Calculated properties

the reaction Ru(CH3C(O)CHC(CH2)O)(acac)(CO)2* → Ru(acac)(CO)2* + CH3C(O)CHC(CH2)O* on Al/Ru-terminated RuAl(110), acac: acetylacetonate by optB88-vdW//rev-vdW-DF2 (remark: this method puts whole depositions too far uphill) => ΔE of reaction with adsorbates at infinite separation -0.58 eV
4H-SiC, Cl–vacancy complex (Cl_C–v_Si), hk pair with h on the C sublattice and k on the Si sublattice, net magnetic moment 2 μB when the charge is +1 and 1 μB when it is 0 by HISS (remark: the spin is unsure) => generalized coordinate change ΔQ, charge states +1/0 0.85 amu^½ Å, largest shift in atomic position between the relaxed +1 and 0 charge states 0.08 Å
Si(CF3)(OH)2-OSiH3 cluster (modelling a low-k film or a silane monolayer) undergoing Si-O bond cleavage by HF2⁻ in water, extra explicit waters: 3, etchant: 1 M, mechanism: associative by ωB97M-V/SMD//B3LYP-D4 (remark: this method missed its lab check; in ωB97M-V/SMD it lies below a neighboring minimum, so is no barrier from that side; the vibrations don't confirm a saddle) => TS2 free energy referenced to the free reactants (H-transfer step, T = 25 °C) 4.8 kJ/mol
otherwise H-covered Si(001)-2×1, band of the antisymmetric deformation of SiH3 bonded to Ge (2 modes per cell) at the reacting site after the step SiH3CH3(g) → SiH3* + CH3* (at the two atoms of one dimer (bare Ge and bare Ge)), 2.4 nm² cell by DFT-PBEsol (remark: not checked against measurements; the product may have lower forms) => integrated IR absorption intensity per cell, polarised along the surface normal 1.2 km/mol
one additional Cl atom incorporated in an amorphous TaC matrix, in one cell, at the most stable site, with nearby atoms Ta 2.57, Ta 2.57, Ta 2.60, Ta 2.61, C 2.84, C 2.90 Å away by DFT-r2SCAN (remark: a most stable site has a host atom moved to another place, and a lower one may have been missed; a learned potential made the glass) => vibration frequency of the softest of the three chlorine modes in a static host 206 cm⁻¹, middle of the three Cl normal-mode frequencies in a rigid host 229 cm⁻¹, ν_max of the three Cl modes (host fixed) 312 cm⁻¹
interstitial hydrogen in amorphous indium gallium zinc oxide (In:Ga:Zn = 1:2:1), mean over samples by HSE06 (relaxed in HSE06) + transition-state theory with r2SCAN prefactors (remark: a learned potential made the glass; the activation energy is too high, to judge by measurements) => log10 D (cm²/s) at 100 °C, q = +1 -17.9, log10 D (cm²/s) at 200 °C, q = +1 -14.4, log10 D (cm²/s) at 300 °C, q = +1 -12.2, log10 D (cm²/s) at 400 °C, q = +1 -10.6
(3NH2 + NH3)/AlN(0001) with one adsorbate on each top-layer Al, O atom (in CO2; bonded to C; accepting an H bond from N) of reacted CO2 (turned into CH2NO2 (with NH2 from the slab, on Al)), 1.00 nm⁻² coverage by r2SCAN on r2SCAN+rVV10 geometries (remark: the slab has an unscreened polarization field; other products may be lower) => ground-state Bader charge of O -1.25 e, net Bader charge of the core-ionized oxygen atom, core-hole charge included -0.70 e, ΔN_Bader of the adsorbate (core-hole state minus ground state, overestimates charge transfer) 0.37
orthorhombic Ni2Si (nickel silicide) (No. 62), Na incorporated on the Si sublattice (Na_Si), rich limits from the elemental reference phases or the onset of spontaneous vacancy formation, neglecting secondary compound phases by RPBE on r2SCAN geometries (remark: not checked against measurements) => dissolution energy of Na from bulk Na (Ni-rich) 1.40 eV, dissolution energy of Na from bulk Na (Si-rich) 2.94 eV
Ge-I, C–H complex (C_Ge–H_i), expt. lattice, charge state 0, total spin 1/2, point group ≈ C3v by DD-PBE0 on HSE06 geometries => total net spin on carbon atoms 0.06 electrons, total net spin on germanium atoms 0.82 electrons, total net spin on hydrogen atoms 0.12 electrons
amorphous Si28B6P4O75 (BPSG, 3 B : 2 P : 14 Si), reaction P-O + HBr → P-Br + H-O of one molecule with one P-O bond, average of 3 typical bonds by PBE0-D3(BJ) on r2SCAN+rVV10 geometries (remark: the same calculation in r2SCAN+rVV10 missed its lab check on reaction energies; the glass is a bond-switching model; at some sites it includes a lasting rearrangement of the glass) => energy of reaction from the separated gas molecule and glass, negative when energetically favored 0.78 eV
cubic RuTi intermetallic (No. 221), Cr diffusion via vacancies, substituting for Ti, as a complex with a vacant Ti site by RPBE on r2SCAN geometries (remark: not checked against measurements; an upper bound; activation energies built on it missed their lab check) => activation energy for migration in three dimensions 2.48 eV, E_saddle,max (solute hops) − E_min (solute–vacancy pair) 2.43 eV
the aqueous cleavage of the Si-O bond of Si(CH3)(OH)2-OH (a cluster model of a low-k organosilicate) by water, 3 further explicit waters, in pure water, an alternative to the lowest path found, associative path by ωB97M-V/SMD//B3LYP-D4 (remark: this method missed its lab check) => maximum Gibbs energy rise from the reactants or any minimum to a later transition state at 25 °C 116.7 kJ/mol
corundum (Al2O3), C–Ge complex (C_O–Ge_Al), most favourable atomic arrangement for each defect charge by DFT-r2SCAN (remark: not checked against measurements) => relaxation volume of the defect with charge -1, electron chemical potential at the VBM 9.1 Å^3, relaxation volume in charge state -1 with the Fermi level at the conduction band minimum 1.2 Å^3, rate of change of the formation energy with equibiaxial tensile strain in (001), charge -1, Fermi level at the top of the valence band -336 meV/%, dE_f/dε for uniaxial stress ∥ [100] (ε > 0 in tension, q = -1, E_F = E_VBM, min. over orientations) -140 meV/%, max ∂E_form/∂ε for [100] uniaxial stress, tension positive, maximum taken over orientations, charge state q = -1, ε_F = VBM -103 meV/%
β-Si3N4(0001) surface terminated with 6.0 NH2 and 6.0 NH per nm², band of the twist of CH2 bonded to two C (mixed with the bend of NH bonded to two Si; the lower in wavenumber of 2 such; one mode per cell) at the reacting site after the step Ru(chd)(CO)3 → Ru(chd)(CO)2* + CO (chd = 1,3-cyclohexadiene), cell area 1.5 nm² by r2SCAN+rVV10 (remark: such values missed their lab check in r2SCAN+rVV10; the product may have lower forms) => harmonic vibrational wavenumber ν̃ 1191 cm⁻¹
Si-terminated tetragonal MoSi2(112) surface with one Si atom at 4.4 Å depth replaced by Sc by rev-vdW-DF2 => height of the scandium atom over the uppermost atoms of the pristine surface -4.11 Å, Sc off-centering distance 0.24 Å, Sc–Mo NN distance 2.65 Å, Sc–Si NN distance 2.67 Å, Bader effective charge of Sc 1.28 e, maximum host-atom displacement Δr_max 0.31 Å
wurtzite GaN (No. 186), Mo in an interstitial position (Mo_i), charge +3, spin 3/2, about Cs symmetry, nucleus: Ga with 4 N at 1.94 to 1.96 Å, 3.89 Å from the atom with the most spin by DFT-HSE06 => ⁶⁹Ga quadrupole coupling constant 10.7 MHz, asymmetry parameter η 0.36, spin density integrated over the atom's Voronoi cell 0.012 electrons, s contribution to the site's PAW-sphere spin magnetisation 0.002 electrons, p-orbital spin population in the atom's PAW sphere 0.004 electrons, atomic d spin population ρ_d (PAW sphere) 0.004 electrons
reaction HI* → H* + I* on Ru(0001) precovered with 1.3 hfac per nm², 1.59 nm² cell, hfac: hexafluoroacetylacetonate by r2SCAN+rVV10//rev-vdW-DF2 (remark: the same calculation in rev-vdW-DF2 missed its lab check on clean surfaces' barriers; the clean surface's value is doubtful; the saddle is mainly another motion than the bond's breaking; the clean surface's cell may differ in width) => difference in gas-referenced transition-state energy between the covered and clean surfaces (covered − clean) -0.18 eV
pre-reactive complex for the protonolysis reaction RhF6 + PH3 → Rh(PH2)F5 + HF in the gas phase, on the quartet potential energy surface by PW6B95-D3(BJ)//ωB97X-D3(BJ) (remark: not checked against measurements) => 298 K enthalpy referenced to the isolated reactants -147.4 kJ/mol
adsorbate-free β-Ga2O3(010), surface O atom (bonded to 2 Ga, and to Al of the adsorbate; 0.4 Å above the adsorbate-free surface's top heavy atom) beside reacted AlMe2Cl (split into CH3AlCl (on Ga and O) and CH3 (on Ga)), 0.73 nm⁻² coverage by PBEsol ΔSCF on r2SCAN+rVV10 geometries (remark: its lab check passed, but had no case like this; the surface is metastable, as it has a lower form; other products may be lower) => E_B(O 1s) (adsorbate-free surface E_vac = 0, calibrated to one experimental line) 537.80 eV, O 1s core-level shift with respect to the substrate line 1.38 eV
splitting of adsorbed SiClI into adsorbed SiCl and one iodine adatom on the silicon-terminated (210) face of HfSi (axis lengths b < c < a) by rev-vdW-DF2 => breaking Si-I bond distance at the TS 3.33 Å, imaginary frequency of the transition state (magnitude, rigid slab) 95 cm⁻¹, net adsorbate charge at the transition state from Bader analysis -0.85 e, ZPE difference between transition state and initial state -0.01 eV
amorphous indium gallium zinc oxide with an atomic ratio of In:Ga:Zn = 3:2:1, O atom (bonded to 3 In and 1 Ga; 3.99 Å from the defect) at interstitial H (charge +1; as a hydroxyl; nearest metals Ga at 2.3 Å, Zn at 2.5 Å, Ga at 2.7 Å, In at 2.7 Å and Ga at 3.0 Å) by LAK on r2SCAN geometries (remark: such values missed their lab check; a learned potential made the glass) => ¹⁷O C_Q 2.81 MHz
monoclinic HfO2 (P21/c), Os on Hf's site, charge -2 by DFT-r2SCAN => Bader charge of one O atom 4.3 Å from the defect center -1.36 e
O interstitial defect in the vicinity of the orthorhombic Hf0.5Zr0.5O2(100)/a-SiO2 interface, 0.4 Å into the orthorhombic Hf0.5Zr0.5O2 from interface 2, bonded to 1 Hf + 1 Si + 1 Zr at charge +2, bonded to 1 Hf + 1 Si + 1 Zr at charge -2 by DFT-HSE06 (remark: one site in one model; the defect moves or rebonds away from this site) => total spin moment in charge state 0 0.00 μB, shortest interatomic distance from the O atom to a bonded neighbour, Si, charge state 0 1.674 Å, Q(O) from IAO analysis, charge state 0 -0.84 e
interstitial Mn atom in organosilicate glass (SiCOH) with CH3:Si = 1:1, +1 charge state, Fermi level at the middle of the gap, averaged over supercells using the most stable site in each by PBEsol on r2SCAN geometries (remark: not checked against measurements; the glass is a bond-switching model) => insertion energy relative to bulk Mn 3.73 eV, dissolution energy with respect to a free Mn atom -0.82 eV
the gas-phase protolysis TaBr5 + H2O2 → Ta(OOH)Br4 + HBr by ωB97X-D3(BJ) => ΔS‡(298 K, 1 bar) relative to separated reactants on the singlet surface -160.4 J/(mol K), zero-point vibrational energy contribution to the enthalpy of activation from separated reactants along the singlet path -10.2 kJ/mol
unsupported (100) nanosheet comprising 6 cationic layers of antipolar Pbca-Hf0.5Zr0.5O2, Miller indices for a 10.0 × 5.2 × 5.1 Å cell, alternating Hf and Zr planes, 1 × (3 O → 2 N) per face per 27 Å² cell by r2SCAN+rVV10 (remark: not checked against measurements) => average bond length of 4-fold coordinated N at the surface with the lower vacuum level 2.12 Å, mean Bader (AIM) charge per N atom bonded to 4 cations at the face whose vacuum level lies lower -1.67 e, average bond length of 2-fold coordinated O at the surface with the lower vacuum level 2.02 Å, mean Bader (AIM) charge per O atom bonded to 2 cations at the face whose vacuum level lies lower -1.30 e, average bond length of 4-fold coordinated O at the surface with the lower vacuum level 2.19 Å, mean Bader (AIM) charge per O atom bonded to 4 cations at the face whose vacuum level lies lower -1.37 e
fluorinated bixbyite In2O3(111), with 10.1 F per nm², recoil ejection of O from the surface, O recoil perpendicular to and away from the surface, site 2.36 Å below the outermost atom, 4 O–In surface bonds, cell area 1.78 nm², 0 K by r2SCAN molecular dynamics (remark: not checked against measurements) => est. post-escape outward K.E. of O (recoil energy 8.522 eV) 0.24 eV, est. post-escape outward K.E. of O (recoil energy 9.911 eV) 1.98 eV
α-quartz SiO2 (P3221), vacancy of O next to a vacancy of O, net spin 0 μB at charge +2 and 1 μB at charge +1 by DFT-r2SCAN (remark: one charge is never the lowest (negative U); an unsure charge correction; the carrier changes its orbital on the way; such barriers missed their lab check, and real ones can be far lower) => classical hole trapping barrier from configuration-coordinate potential energy curves, defect charge +1 before capture 0.28 eV, Marcus activation energy for hole capture by the defect in charge state +1 0.15 eV
gaseous FeCpH(CO), name: carbonyl(cyclopentadienyl)hydridoiron by CCSD(T)//ωB97X-D3(BJ) (remark: not checked against measurements; spin-contaminated) => electron affinity at the fixed neutral geometry 0.97 eV, adiabatic electron affinity (AEA) 1.27 eV, anion VDE 1.31 eV
3-atom Pt cluster on θ-TaN(0001) with a full layer of NH in the sites of the next N, most favorable lying-down configuration by DFT-PBEsol (remark: an idealized termination) => shortest Pt-Pt bond length in the cluster 2.35 Å, min. distance to a surface hydrogen atom 2.08 Å, cluster charge by Bader (QTAIM) partitioning -0.68 e, cluster-projected net spin moment, Hirshfeld scheme 2.4 μB, cluster–support adhesion energy, E_adh (gas-phase cluster fixed in the adsorbed geometry as reference, positive for binding) 2.10 eV
N on O's site in amorphous In-Ga oxide (In:Ga = 1:5) by HISS (remark: a learned potential made the glass; not checked against measurements, and a related check on crystals missed) => standard deviation of the ε(+1/-1) transition level across defect sites 0.37 eV, standard deviation of ε(+1/-1) − E_VBM across sites 0.32 eV
amorphous Ga-Zn oxide (Ga:Zn = 1:1), H atom (neighbours Ga at 1.66 Å (which has 3 O), Ga at 1.92 Å (4 O), Zn at 2.21 Å (4 O); nearest O at 2.39 and 2.45 Å) at an O vacancy holding one H (charge +1; as H on metal; the missing O was bonded to 2 Ga and 1 Zn; nearest metals Ga at 1.8 Å, Ga at 1.9 Å, Zn at 2.6 Å, Zn at 2.9 Å and Ga at 3.3 Å) by HSE06 on r2SCAN geometries (remark: such values missed their lab check, which had only other elements; a learned potential made the glass) => NQCC C_Q for ²H 0.080 MHz, electric field gradient asymmetry parameter 0.14